Computed values

Formula	System	Theory	Remark	Lowest removal energy found among the sites, with any ligands supplied by the surface [eV]
Ru(10-10) + 17.4 F/nm² (adsorbed on the bare surface)	removal of one surface atom as RuF3(g), in-plane supercell area: 0.92 nm2	r²SCAN+rVV10	not checked against measurements; a rebuilt layer, which a real surface needn't reach; an upper bound; its electronic state is in doubt; r2SCAN+rVV10's magnetism here may be an artefact	2.49
initially bare α-quartz SiO2(0001), closed by siloxane bridges, after replacing 1.4 O per nm² by 2 F each	removal of one surface atom as SiF4(g), 1.44 nm² cell	rev-vdW-DF2//r²SCAN+rVV10	not checked against measurements; an upper bound	5.55
Si0.5Ge0.5(100)-(2×1) with one H per dimer atom, after adsorption of 2.4 HCl per nm²	removal of one surface atom as GeH2(g), in-plane supercell area: 1.23 nm2	HSE06//r²SCAN+rVV10	not checked against measurements; a rebuilt layer, which a real surface needn't reach; an upper bound; one random arrangement of the alloy	2.82
4H-SiC(11-20), clean before adsorbing 14.9 Cl nm⁻²	removal of one surface atom as CCl4(g), in-plane supercell area: 1.07 nm2	HSE06//r²SCAN+rVV10	not checked against measurements; a rebuilt layer, which a real surface needn't reach; an upper bound	6.22
GaN(0001), with NH2 on three in four of the top Ga atoms and NH3 on the rest, after replacing 8.6 NH2 per nm² by Br	removal of one surface atom as GaBr3(g), 1.05 nm² cell	HSE06//r²SCAN+rVV10	not checked against measurements; a rebuilt layer, which a real surface needn't reach; an upper bound; the polar slab has an unscreened field	1.27
initially clean InP(110) after adsorption of 12.2 I atoms per nm²	removal of one surface atom as InI(g), in-plane supercell area: 1.47 nm2	r²SCAN+rVV10	not checked against measurements; a lower structure may exist; a rebuilt layer, which a real surface needn't reach; an upper bound	1.11
Si(110), with one H on each top Si atom, after replacing 7.2 H per nm² by I	removal of one surface atom as SiI(g), 1.25 nm² cell	r²SCAN+rVV10	not checked against measurements; a rebuilt layer, which a real surface needn't reach; an upper bound	5.23
C54-TiSi2(001), restructured from the clean surface, after adsorbing 5.1 O per nm²	removal of one surface atom as SiO(g), in-plane supercell area: 1.57 nm2	rev-vdW-DF2//r²SCAN+rVV10	not checked against measurements; a rebuilt layer, which a real surface needn't reach; an upper bound	3.89